With a switching path (energies and Berry phases in r²SCAN), we obtain for Cu2ZnSiS4 (space group Pmn21) an ideal switching field of 57.8 MV/cm.

With DFT-PBEsol, we obtain for SnTiS2 (space group No. 166) a phonon-limited resistivity at 300 K of 30.7 μΩ cm.

With DFT-PBEsol, we obtain for Zn4ScY3 (space group No. 229) a logarithmic mean energy of the phonons that couple of 11.4 meV, a London penetration depth without defects of 68 nm, a coherence length without defects of 70 nm, a spread of the superconducting gap over the Fermi surface of 69 % and a product of λ and the phonons' mean square energy of 147 meV².

Calculations on Tl2HgZnS4 (space group P3m1) with r²SCAN+rVV10 yield an energy of formation of -0.41 eV/atom.